## Ti2Au [I4/mmm, No. 139]
HSE06 results
lowest q = 0 optical phonon frequency ν_opt (minus sign if imaginary): 121.5 cm-1

## Y2Rh3Si [R-3m]
PET-OMat-S (machine-learned potential) results
formation energy from the elements: -0.96 eV atom⁻¹

## TaPd2 [Immm]
PBEsol results
lowest q = 0 optical phonon frequency ν_opt (minus sign if imaginary): 121.5 cm-1

## CaYAgTe3 [Cmcm]
DD-r2SCANH results
computed VBM–CBM gap: 1.59 eV